Calculated properties

Task: estimate the binary-encounter-Bethe (BEB) theory on Hartree-Fock orbitals with an ωB97M-V threshold result for gaseous AgI (name: silver monoiodide) (remark: not checked against measurements; its ionization threshold is unsure; Hartree-Fock's electronic state may differ from DFT's).
Answer: electron-impact ionization rate coefficient (Maxwellian electrons, kT = 2 eV) 1.1e-15 m³/s, electron-impact ionization rate coefficient (Maxwellian electrons, kT = 3 eV) 6.2e-15 m³/s, electron-impact ionization rate coefficient (Maxwellian electrons, kT = 5 eV) 2.9e-14 m³/s and electron-impact ionization rate coefficient (Maxwellian electrons, kT = 10 eV) 1.1e-13 m³/s

Task: estimate the binary-encounter-Bethe (BEB) theory on Hartree-Fock orbitals with an ωB97M-V threshold result for gaseous SiMe(NH2)3 (name: triamino(methyl)silane) (remark: not checked against measurements).
Answer: electron-impact ionization rate coefficient (Maxwellian electrons, kT = 2 eV) 3.2e-16 m³/s, electron-impact ionization rate coefficient (Maxwellian electrons, kT = 3 eV) 2.6e-15 m³/s, electron-impact ionization rate coefficient (Maxwellian electrons, kT = 5 eV) 1.7e-14 m³/s and electron-impact ionization rate coefficient (Maxwellian electrons, kT = 10 eV) 9e-14 m³/s

Q: What does binary-encounter-Bethe (BEB) theory on Hartree-Fock orbitals with an ωB97M-V threshold give for gaseous ScHCl2 (name: dichlorohydridoscandium) (remark: not checked against measurements; Hartree-Fock's electronic state may differ from DFT's)?
A: The electron-impact ionization rate coefficient (Maxwellian electrons, kT = 2 eV) is 1.9e-16 m³/s, the electron-impact ionization rate coefficient (Maxwellian electrons, kT = 3 eV) is 1.9e-15 m³/s, the electron-impact ionization rate coefficient (Maxwellian electrons, kT = 5 eV) is 1.4e-14 m³/s and the electron-impact ionization rate coefficient (Maxwellian electrons, kT = 10 eV) is 7.3e-14 m³/s.

Task: estimate the binary-encounter-Bethe (BEB) theory on Hartree-Fock orbitals with an ωB97M-V threshold result for gaseous GaH2F (name: fluorodihydridogallium) (remark: not checked against measurements).
Answer: electron-impact ionization rate coefficient (Maxwellian electrons, kT = 2 eV) 4.8e-17 m³/s, electron-impact ionization rate coefficient (Maxwellian electrons, kT = 3 eV) 5.2e-16 m³/s, electron-impact ionization rate coefficient (Maxwellian electrons, kT = 5 eV) 4.2e-15 m³/s and electron-impact ionization rate coefficient (Maxwellian electrons, kT = 10 eV) 2.5e-14 m³/s